First-principles data

Task: estimate the B2GP-PLYP-D3(BJ)//ωB97X-D3(BJ) result for the gas-phase dissociation GaH2(OtBu) → GaH(OtBu) + H (remark: not checked against measurements).
Answer: bond dissociation energy at 0 K 3.26 eV

Task: estimate the PBE0-D3(BJ)//ωB97X-D3(BJ) result for the gas-phase dissociation NbO2Cl → NbO2 + Cl (remark: not checked against measurements).
Answer: bond dissociation energy at 0 K 4.66 eV

Task: estimate the PBE0-D3(BJ)//ωB97X-D3(BJ) result for Br atom loss from gaseous NiHBr to form NiH (remark: not checked against measurements).
Answer: bond dissociation energy at 0 K 2.94 eV

Q: What does ωB97M-V//ωB97X-D3(BJ) give for the gas-phase dissociation BMe(OMe) → BMe + OCH3 (remark: not checked against measurements)?
A: The bond dissociation energy at 0 K is 4.54 eV.